{"compound": "Lu2Si2O7", "space_group": "P21/c", "system": "at 600 K", "method": "DFT (r2SCAN)", "lattice thermal conductivity along the a axis within a single 100 nm grain [W/m·K]": 2.5, "lattice thermal conductivity κL of an individual 100 nm crystallite along the b axis [W/m·K]": 2.3, "κL along c in a single 100 nm grain [W/m·K]": 2.6}
{"compound": "monoclinic BiCrO₃", "system": "temperature: 600 K", "method": "r2SCAN+U", "lattice thermal conductivity along the a axis within a single 100 nm grain [W/m·K]": 1.7, "lattice thermal conductivity κL of an individual 100 nm crystallite along the b axis [W/m·K]": 1.8, "κL along c in a single 100 nm grain [W/m·K]": 1.6}
{"compound": "Sr2InOsO6", "space_group": "P21/c", "system": "at 300 K", "method": "DFT (r2SCAN)", "lattice thermal conductivity along the a axis within a single 100 nm grain [W/m·K]": 3.0, "lattice thermal conductivity κL of an individual 100 nm crystallite along the b axis [W/m·K]": 2.9, "κL along c in a single 100 nm grain [W/m·K]": 3.1}
{"compound": "InGeTe3", "space_group": "P-31m", "system": "at 600 K", "method": "r2SCAN+rVV10", "lattice thermal conductivity along the a axis within a single 100 nm grain [W/m·K]": 0.94, "lattice thermal conductivity κL of an individual 100 nm crystallite along the b axis [W/m·K]": 0.94, "κL along c in a single 100 nm grain [W/m·K]": 0.28}
{"compound": "monoclinic ErP₂Se₆Tl", "space_group": "P2₁", "system": "temperature: 300 K", "method": "r2SCAN+rVV10", "lattice thermal conductivity along the a axis within a single 100 nm grain [W/m·K]": 0.59, "lattice thermal conductivity κL of an individual 100 nm crystallite along the b axis [W/m·K]": 0.62, "κL along c in a single 100 nm grain [W/m·K]": 0.32}
{"compound": "triclinic Mg₄N₄Ti", "space_group": "P1̄", "system": "temperature: 300 K", "method": "DFT (r2SCAN)", "lattice thermal conductivity along the a axis within a single 100 nm grain [W/m·K]": 8.1, "lattice thermal conductivity κL of an individual 100 nm crystallite along the b axis [W/m·K]": 8.5, "κL along c in a single 100 nm grain [W/m·K]": 7.7}
{"compound": "orthorhombic Co₂RbSe₃", "space_group": "Cmcm", "system": "temperature: 300 K", "method": "DFT (r2SCAN)", "remark": "metallic, and in good metals electrons carry most of the heat; the lattice part leaves out scattering by electrons, so may be too high", "lattice thermal conductivity along the a axis within a single 100 nm grain [W/m·K]": 0.33, "lattice thermal conductivity κL of an individual 100 nm crystallite along the b axis [W/m·K]": 0.18, "κL along c in a single 100 nm grain [W/m·K]": 1.2}
{"compound": "LuMnO3", "space_group": "Pnma", "system": "at 600 K", "method": "r2SCAN+U", "lattice thermal conductivity along the a axis within a single 100 nm grain [W/m·K]": 1.9, "lattice thermal conductivity κL of an individual 100 nm crystallite along the b axis [W/m·K]": 2.6, "κL along c in a single 100 nm grain [W/m·K]": 2.2}
{"compound": "triclinic AuF₅Mg", "space_group": "P1̄", "system": "temperature: 300 K", "method": "DFT (r2SCAN)", "lattice thermal conductivity along the a axis within a single 100 nm grain [W/m·K]": 4.3, "lattice thermal conductivity κL of an individual 100 nm crystallite along the b axis [W/m·K]": 3.7, "κL along c in a single 100 nm grain [W/m·K]": 3.8}
{"compound": "monoclinic AlCs₃Te₃", "space_group": "P2₁/c", "system": "temperature: 300 K", "method": "r2SCAN+rVV10", "lattice thermal conductivity along the a axis within a single 100 nm grain [W/m·K]": 0.22, "lattice thermal conductivity κL of an individual 100 nm crystallite along the b axis [W/m·K]": 0.17, "κL along c in a single 100 nm grain [W/m·K]": 0.23}
{"compound": "orthorhombic S₃SnSr", "space_group": "Pnma", "system": "temperature: 600 K", "method": "DFT (r2SCAN)", "lattice thermal conductivity along the a axis within a single 100 nm grain [W/m·K]": 0.80, "lattice thermal conductivity κL of an individual 100 nm crystallite along the b axis [W/m·K]": 1.6, "κL along c in a single 100 nm grain [W/m·K]": 0.84}
{"compound": "Ga2GeO4F2", "space_group": "Pnma", "system": "at 300 K", "method": "DFT (r2SCAN)", "lattice thermal conductivity along the a axis within a single 100 nm grain [W/m·K]": 6.1, "lattice thermal conductivity κL of an individual 100 nm crystallite along the b axis [W/m·K]": 6.2, "κL along c in a single 100 nm grain [W/m·K]": 6.3}
{"compound": "monoclinic Cl₄OsSc₄", "space_group": "C2/c", "system": "temperature: 300 K", "method": "DFT (r2SCAN)", "lattice thermal conductivity along the a axis within a single 100 nm grain [W/m·K]": 1.3, "lattice thermal conductivity κL of an individual 100 nm crystallite along the b axis [W/m·K]": 1.3, "κL along c in a single 100 nm grain [W/m·K]": 3.7}
{"compound": "Al4GeS7", "space_group": "Pmn21", "system": "at 300 K", "method": "DFT (r2SCAN)", "lattice thermal conductivity along the a axis within a single 100 nm grain [W/m·K]": 0.57, "lattice thermal conductivity κL of an individual 100 nm crystallite along the b axis [W/m·K]": 0.64, "κL along c in a single 100 nm grain [W/m·K]": 0.77}
{"compound": "Fe2WO6", "space_group": "Pbcn", "system": "at 300 K", "method": "r2SCAN+U", "lattice thermal conductivity along the a axis within a single 100 nm grain [W/m·K]": 3.6, "lattice thermal conductivity κL of an individual 100 nm crystallite along the b axis [W/m·K]": 2.2, "κL along c in a single 100 nm grain [W/m·K]": 4.5}
{"compound": "triclinic Ca₃CoO₆Rh", "space_group": "P1̄", "system": "temperature: 300 K", "method": "r2SCAN+U", "lattice thermal conductivity along the a axis within a single 100 nm grain [W/m·K]": 1.9, "lattice thermal conductivity κL of an individual 100 nm crystallite along the b axis [W/m·K]": 1.7, "κL along c in a single 100 nm grain [W/m·K]": 1.6}